{"formula": "Tl₃Al₃P₃SbAs₂", "sg": "P31m, No. 157", "xc": "GGA-PBE", "remark": "doubtful: it includes the strain energy of another functional's geometry", "mixing enthalpy with respect to P3m1 TlAlPAs and P3m1 TlAlPSb [meV per atom]": -2.343}